r2SCAN ΔSCF on r2SCAN+rVV10 geometries run on bare MgO (100) substrate, Ru atom (in a molecule with no bond to the surface; bonded to 10 C) of intact adsorbed Ru(EtCp)2, coverage = 0.71/nm2 (remark: not checked against measurements; less sure for a transition metal in a compound) finished: core-level Ru 3d5/2 binding-energy shift (relative to Ru bonded to 10 C in gaseous Ru(EtCp)2) = -0.62 eV, initial-state part of the Ru 3d5/2 shift (relative to Ru bonded to 10 C in gaseous Ru(EtCp)2) = 0.06 eV, final-state (screening) part of the Ru 3d5/2 shift (relative to Ru bonded to 10 C in gaseous Ru(EtCp)2) = -0.68 eV
HSE06 ΔSCF on r2SCAN+rVV10 geometries run on hydroxylated (1̄11) surface of monoclinic ZrO₂ with 4.5 bridging OH groups per nm², Ru atom (bonded to 8 C) of intact adsorbed RuCpEt(CO)2, coverage = 0.75/nm2 (remark: not checked against measurements; less sure for a transition metal in a compound) finished: core-level Ru 3d5/2 binding-energy shift (relative to Ru bonded to 8 C in gaseous RuCpEt(CO)2) = -0.19 eV